Computed values

## rock salt GeS in Fm-3m, No. 225
PBE+SOC results
remark: doubtful: the gap is so narrow that the bands may be crossed or inverted
calculated bandgap: 0.0 eV
experiment: GeS (Pnma): band gap = 1.77 eV (298 K)